DFT results

[DFT (PBE)] YTi2Si2 (space group I4/mmm): D_calc = 4.33 g cm⁻³, energy relative to competing phases = 81 meV/atom, cohesive energy (E_coh) = 5.48 eV per atom, electronic DOS g(EF) = 1.03 per eV per atom
[r2SCAN meta-GGA] Sr2Sn (space group Pnma): D_calc = 4.25 g cm⁻³, energy relative to competing phases = -65 meV/atom, cohesive energy (E_coh) = 3.04 eV per atom [expt.: density 4.29 g/cm³ (NiSiTi type, X-ray diffraction)]